rev-vdW-DF2 gives Sn5S3Se7 (P3m1) a lattice constant a of 3.812 Å. rev-vdW-DF2 gives 2H-WS2 (P63/mmc) a lattice constant a of 3.171 Å, a lattice constant c of 12.39 Å, a density of 7.629 g/cm³, a mean distance to the nearest neighbour of 2.417 Å and a mean spacing of the layers of 6.197 Å. Experimentally, it has a = 3.155, c = 12.35 Å (hexagonal) and a density of 7.5 g/cm³ (tungstenite, hexagonal, 283 K). rev-vdW-DF2 gives Sb on the Se site (site 3 of 3) in SnGe3SSe3 (Pm) (with 8.33% antimony) a lattice constant a of 4.445 Å, a lattice constant b of 3.899 Å, a lattice constant c of 11.04 Å, a mean distance from the doped site to its 3 nearest neighbours of 2.761 Å and a change in volume per atom of -0.104 %. GGA-PBEsol predicts that Mo on the Ti site (site 1 of 3) in Ti3HfCN3 (R3m) (biaxial ε∥ = +4.5% on (0001), doping level 1/12) has a lattice constant a of 3.188 Å, a lattice constant c of 28.93 Å, a mean distance from the doped site to its 6 nearest neighbours of 2.223 Å and a change in volume per atom of 0.041 %. GGA-PBEsol gives HfZrSe4 (R-3m) a lattice constant a of 4.947 Å, a lattice constant c of 17.87 Å, a density of 7.704 g/cm³, a mean distance to the nearest neighbour of 2.662 Å and a shortest distance between two atoms of 2.643 Å. r²SCAN gives LuB6 (lutetium hexaboride) (Pm-3m) a lattice constant a of 4.069 Å, a density of 5.912 g/cm³, a mean distance to the nearest neighbour of 1.810 Å and a mean distance from Lu to its 24 nearest neighbours of 2.988 Å. Experiment gives LuB6 (Pm-3m) a = 4.11 Å (cubic, CsCl type) and a density of 5.701 g/cm³ (X-ray density). r²SCAN predicts that In2AlAs3 (I-4m2) has a lattice constant a of 4.209 Å and a lattice constant c of 17.92 Å. GGA-PBE predicts that Cd5S2Se2Te (I-4m2) has a lattice constant a of 4.381 Å and a lattice constant c of 30.67 Å. GGA-PBE predicts that Fe on the Ru site in B20 ruthenium monosilicide (with 6.25% iron) has a lattice constant a of 4.721 Å, a mean distance from the doped site to its 13 nearest neighbours of 2.668 Å and a change in volume per atom of -0.980 %. GGA-PBEsol gives YScIn2N4 (R3m) a lattice constant a of 3.314 Å and a lattice constant c of 31.92 Å. r²SCAN predicts that P on the S site in Zn2SeS (P-4m2) (site fraction 1/8) has a lattice constant a of 3.908 Å, a lattice constant c of 5.523 Å, a mean distance from the doped site to its 4 nearest neighbours of 2.304 Å and a change in volume per atom of 0.014 %. GGA-PBEsol gives F substituting for O (next to 1 Cd and 3 Zn) in CdZnO2 (P3m1) (1 in 18) a lattice constant a of 3.404 Å, a lattice constant c of 5.649 Å, a mean distance from the doped site to its 4 nearest neighbours of 2.315 Å and a change in volume per atom of 1.722 %.